Computed values

- α-Al2O3, Si_Al-La_Al, most favourable atomic arrangement for each defect charge: DFT (r2SCAN) (remark: not checked against measurements) relaxation volume ΔV_rel of the +1 charge state, Fermi energy at the valence band edge 15.2 Å3, relaxation volume at charge +1, Fermi level at the bottom of the conduction band 23.1 Å3, dΔE_f/dε for (001) in-plane biaxial strain (positive in tension), q = +1, ε_F = 0 at the VBM -437 meV/%, strain sensitivity of the charged-state formation energy at the VBM, q = +1, uniaxial tensile stress along [100], signed per unit tensile strain -154 meV/%